First-principles data

Q: What does DFT-HSE06 give for Hf1 O4 Ra2 [Pnma]?
A: The heat of formation is -2.94 eV per atom.

Q: What does HSE06+D3 give for HgIn2GaS3 [P-3m1]?
A: The heat of formation is -0.50 eV per atom.

Q: What does DFT-r2SCAN give for Ba2 Ga7 Zn1 [P-4m2]?
A: The heat of formation is -0.48 eV per atom.

Task: estimate the DFT-r2SCAN result for Ga1 Li1 O4 Zn2 [I-42m].
Answer: heat of formation -1.91 eV per atom

Task: estimate the r2SCAN+U result for K2Ni2(SO4)3 [P213].
Answer: heat of formation -1.75 eV per atom

Q: What does DFT-PBEsol give for Be1 Ge1 Sr1 [P6<sub>3</sub>/mmc]?
A: The heat of formation is -0.39 eV per atom.

Q: What does DFT-r2SCAN give for Al2 Re1 Ti1 [Fm-3m]?
A: The heat of formation is -0.25 eV per atom.

Task: estimate the DFT-r2SCAN result for Sc20Zr7N26 [R-3m].
Answer: heat of formation -2.12 eV per atom

Q: What does DFT-r2SCAN give for Al1 Ge2 La1 O9 Sr2 [Cmcm]?
A: The heat of formation is -2.86 eV per atom.

Task: estimate the r2SCAN+rVV10 result for Mg3Se4 [P21212].
Answer: heat of formation -1.15 eV per atom

Task: estimate the DFT-r2SCAN result for Ti2TaRe3 [Cmmm].
Answer: heat of formation -0.48 eV per atom

Q: What does DFT-r2SCAN give for Mg2BiI [I-42d]?
A: The heat of formation is -0.53 eV per atom.

Q: What does DFT-HSE06 give for Cs3 Pb2 Rb1 Si2 [P-42c]?
A: The heat of formation is -0.16 eV per atom.

Q: What does DFT-r2SCAN give for sodium iodide [P6<sub>3</sub>/mmc]?
A: The heat of formation is -1.43 eV per atom.
In experiments on NaI (Fm-3m), the formation enthalpy is -288 kJ/mol (298 K).

Task: estimate the DFT-r2SCAN result for C4 Ta4 W1 [I4/m].
Answer: heat of formation -0.58 eV per atom

Task: estimate the r2SCAN+rVV10 result for Ba1 Ga1 N5 P2 [P2<sub>1</sub>2<sub>1</sub>2<sub>1</sub>].
Answer: heat of formation -0.99 eV per atom